First-principles data

Cu₃FeS₄ (P-43m, No. 215), at 300 K
functional: r2SCAN
frequency at which the normalised accumulated lattice thermal conductivity for 100 nm crystallites reaches 50%: 51 1/cm
frequency at which the normalised accumulated lattice thermal conductivity for 100 nm crystallites reaches 90%: 85 1/cm

GaMgS₄Y (Imma, No. 74), at 300 K
functional: r2SCAN
frequency at which the normalised accumulated lattice thermal conductivity for 100 nm crystallites reaches 50%: 64 1/cm
frequency at which the normalised accumulated lattice thermal conductivity for 100 nm crystallites reaches 90%: 171 1/cm

Al₂Ca₅P₆ (Pbam, No. 55), at 600 K
functional: r2SCAN
frequency at which the normalised accumulated lattice thermal conductivity for 100 nm crystallites reaches 50%: 80 1/cm
frequency at which the normalised accumulated lattice thermal conductivity for 100 nm crystallites reaches 90%: 190 1/cm

In2SnTeO8 (Cmmm), at 600 K
functional: r2SCAN
frequency at which the normalised accumulated lattice thermal conductivity for 100 nm crystallites reaches 50%: 106 1/cm
frequency at which the normalised accumulated lattice thermal conductivity for 100 nm crystallites reaches 90%: 250 1/cm

scheelite europium orthovanadate, at 600 K
functional: r2SCAN
frequency at which the normalised accumulated lattice thermal conductivity for 100 nm crystallites reaches 50%: 77 1/cm
frequency at which the normalised accumulated lattice thermal conductivity for 100 nm crystallites reaches 90%: 311 1/cm

double perovskite GdO₆SbSr₂, at 600 K
functional: r2SCAN
frequency at which the normalised accumulated lattice thermal conductivity for 100 nm crystallites reaches 50%: 65 1/cm
frequency at which the normalised accumulated lattice thermal conductivity for 100 nm crystallites reaches 90%: 224 1/cm

α-PbO2-type SnO2 (Pbcn), at 300 K
functional: r2SCAN
frequency at which the normalised accumulated lattice thermal conductivity for 100 nm crystallites reaches 50%: 116 1/cm
frequency at which the normalised accumulated lattice thermal conductivity for 100 nm crystallites reaches 90%: 290 1/cm

Mn₃O₈Zn₂ (P6₃mc, No. 186), at 300 K
functional: r2SCAN+U
frequency at which the normalised accumulated lattice thermal conductivity for 100 nm crystallites reaches 50%: 93 1/cm
frequency at which the normalised accumulated lattice thermal conductivity for 100 nm crystallites reaches 90%: 276 1/cm

BiFe₂InO₆ (R3, No. 146), at 300 K
functional: r2SCAN+U
frequency at which the normalised accumulated lattice thermal conductivity for 100 nm crystallites reaches 50%: 58 1/cm
frequency at which the normalised accumulated lattice thermal conductivity for 100 nm crystallites reaches 90%: 223 1/cm

beta-titanium tribromide, at 600 K
functional: r2SCAN+U+rVV10
frequency at which the normalised accumulated lattice thermal conductivity for 100 nm crystallites reaches 50%: 65 1/cm
frequency at which the normalised accumulated lattice thermal conductivity for 100 nm crystallites reaches 90%: 228 1/cm

AgInW2O8 (C2/c), at 600 K
functional: r2SCAN
frequency at which the normalised accumulated lattice thermal conductivity for 100 nm crystallites reaches 50%: 60 1/cm
frequency at which the normalised accumulated lattice thermal conductivity for 100 nm crystallites reaches 90%: 624 1/cm

Tb3NS3 (Pnma), at 600 K
functional: r2SCAN
frequency at which the normalised accumulated lattice thermal conductivity for 100 nm crystallites reaches 50%: 54 1/cm
frequency at which the normalised accumulated lattice thermal conductivity for 100 nm crystallites reaches 90%: 231 1/cm

CoPtF6 (R-3), at 600 K
functional: r2SCAN+U
frequency at which the normalised accumulated lattice thermal conductivity for 100 nm crystallites reaches 50%: 62 1/cm
frequency at which the normalised accumulated lattice thermal conductivity for 100 nm crystallites reaches 90%: 182 1/cm

MnSbSe₄ (P2/m, No. 10), at 600 K
functional: r2SCAN+rVV10
frequency at which the normalised accumulated lattice thermal conductivity for 100 nm crystallites reaches 50%: 60 1/cm
frequency at which the normalised accumulated lattice thermal conductivity for 100 nm crystallites reaches 90%: 104 1/cm

YBiO3 (Pnma), at 600 K
functional: r2SCAN
frequency at which the normalised accumulated lattice thermal conductivity for 100 nm crystallites reaches 50%: 63 1/cm
frequency at which the normalised accumulated lattice thermal conductivity for 100 nm crystallites reaches 90%: 207 1/cm

NaCaIrH6 (F-43m), at 300 K
functional: r2SCAN
frequency at which the normalised accumulated lattice thermal conductivity for 100 nm crystallites reaches 50%: 74 1/cm
frequency at which the normalised accumulated lattice thermal conductivity for 100 nm crystallites reaches 90%: 163 1/cm